- wurtzite gallium nitride in P6₃mc, hexagonal, sodium substitutional on gallium, charge 0, spin 1, about Cs symmetry, nucleus: Ga with 4 N at 1.87 to 1.98 Å, 3.96 Å from the atom with the most spin: HSE06 ⁶⁹Ga quadrupole coupling constant -18.7 MHz, EFG asymmetry parameter η 0.51, N↑ − N↓ in the atom's Voronoi cell -0.002 electrons, PAW-sphere s spin population of the atom -0.001 electrons, p-projected spin magnetization within the atom's PAW sphere -0.002 electrons, integrated d spin density inside the atomic PAW sphere 0.001 electrons
- zinc-blende GaP in F-43m, Ta on Ga's site, neutral, 2 unpaired electrons, 1e20 defects/cm³: r2SCAN + T-matrix and Boltzmann transport (remark: this method missed its lab check; leaves out scattering by the defect's spin or reorientation) phonon thermal conductivity k_ph at 300 K for a Casimir length of 20 nm 6.08 W/mK, phonon thermal conductivity k_ph at 300 K for a Casimir length of 100 nm 12.4 W/mK, phonon thermal conductivity k_ph at 300 K for a Casimir length of 1000 nm 21.7 W/mK